compound; system; method; remark; stable charge state q for EF anywhere in the InAs band gap [e]
an In dangling bond (backed by two As and one O) near the interface of Al2O3 on In-terminated InAs(001); 0.5 Å into the InAs from interface 2, the lower cation-terminated (001) face of InAs against Al2O3; HISS; "one site in one model; shallow levels aren't counted; a nearby site is lower; a lower state of another sort isn't counted"; 1